compound; method; remark; result
YGe on β-Ga2O3(010); r²SCAN; -; interface energy E_int -1.31 J m-2
ruthenium(0001)/ditungsten carbide (111) (ζ-Fe2N structure) interface; r2SCAN+rVV10; this method failed its lab check; "W_sep 4.38 J m-2; interfacial work of adhesion (bounded above by 2γ of the metal) 4.38 J m-2; contact angle 69 deg"